First-principles data

Q: What does WC give for layered LiTiO$_2$ in R$\bar{3}$m (uniaxial [1$\bar{1}$00] strain of +1.6%)?
A: The density of states at the Fermi level is 0.397 states/eV per atom and the mean Fermi velocity is 4.304 10⁵ m/s.

Q: What does PBEsol give for β-silicon nitride (pressure: 6 GPa)?
A: The change in volume is -2.339 %.

Q: What does MACE-MPA-0 (machine-learned potential) give for ordered CdSe$_{0.2}$Te$_{0.8}$ in R3m (-0.8% (0001) biaxial strain)?
A: The volume is 35.1 Å³ per atom.

Q: What does PBE give for ScNbO4 in Cmmm?
A: The volume is 12.1 Å³ per atom.